r²SCAN gives a nanosheet of Sb$_2$Ge$_3$O$_9$ (+1.5% in-plane uniaxial strain perpendicular to the shortest lattice vector) a valence band maximum below the vacuum level of 6.70 eV.
RPBE gives a sheet of Sn3ICl5 (remark: doubtful) a valence band maximum below the vacuum level of 6.41 eV.
rev-vdW-DF2 gives a nanosheet of PTeAsSe$_2$ (remark: doubtful) a valence band maximum below the vacuum level of 4.83 eV.
GGA-PBEsol predicts that a nanosheet of WMoS$_3$Se (+1.6% in-plane uniaxial strain perpendicular to the shortest lattice vector, other dimensions fixed) (remark: doubtful) has a valence band maximum below the vacuum level of 5.89 eV.
PBE0@PBE predicts that a sheet of InS (on the lattice of InSe) has a valence band maximum below the vacuum level of 6.42 eV.
GGA-PBE gives a sheet of WMoTe4 a valence band maximum below the vacuum level of 4.77 eV.
HSE predicts that a nanosheet of GeSe (strained -3% along both in-plane axes) (remark: doubtful: the k-points may have missed a band edge, or a crossing of bands) has a valence band maximum below the vacuum level of 3.89 eV.
DFT-LDA gives a nanosheet of CrCl$_3$ a valence band maximum below the vacuum level of 6.71 eV.
PBEsol+U predicts that a nanosheet of MnBr$_2$ has a valence band maximum below the vacuum level of 6.67 eV.
GGA-PBEsol gives a nanosheet of ordered InSe$_{0.5}$S$_{0.5}$ (remark: doubtful) a valence band maximum below the vacuum level of 6.10 eV.
GGA-PBEsol predicts that a nanosheet of CdPb$_5$O$_6$ (+1% in-plane uniaxial strain perpendicular to the shortest lattice vector, other dimensions fixed) has a valence band maximum below the vacuum level of 4.55 eV.
r²SCAN gives a nanosheet of In6TeSSe4 (+0.8% in-plane uniaxial strain perpendicular to the shortest lattice vector) (remark: doubtful) a valence band maximum below the vacuum level of 6.07 eV.
GGA-PBEsol gives a nanosheet of CdTeMoO$_6$ a valence band maximum below the vacuum level of 7.99 eV.
LDA+U predicts that a nanosheet of CrMoO$_6$ (strained +1% along both in-plane axes) (remark: doubtful) has a valence band maximum below the vacuum level of 8.81 eV.
GGA-PBEsol gives a nanosheet of MoSeTe (strained +1.2% along both in-plane axes) (remark: doubtful) a valence band maximum below the vacuum level of 5.58 eV.
PBE+D3(BJ) predicts that a nanosheet of ordered Cd$_{0.5}$Mg$_{0.5}$Cl$_2$ (strained +0.8% along both in-plane axes) has a valence band maximum below the vacuum level of 7.94 eV.
GGA-PBEsol predicts that a sheet of HfSSe (+0.5% biaxial strain in its plane) (remark: doubtful) has a valence band maximum below the vacuum level of 5.71 eV.
HSE06@PBE gives a sheet of MoO3 a valence band maximum below the vacuum level of 9.58 eV.
revTPSS predicts that a nanosheet of WMoS$_2$Se$_2$ (strained +0.75% along both in-plane axes) has a valence band maximum below the vacuum level of 5.58 eV.
GGA-PBEsol gives a nanosheet of LiAlCl$_4$ a valence band maximum below the vacuum level of 7.62 eV.
GGA-PBE gives a nanosheet of Zr$_2$SnPtSe$_8$ a valence band maximum below the vacuum level of 5.60 eV.
GGA-PBEsol predicts that a nanosheet of SnPtSe$_4$ (strained +1.5% along both in-plane axes) has a valence band maximum below the vacuum level of 5.56 eV.
GGA-PBE predicts that a sheet of CrPS4 has a valence band maximum below the vacuum level of 5.66 eV.
optB86b-vdW gives a nanosheet of CrBr$_3$ a valence band maximum below the vacuum level of 6.36 eV.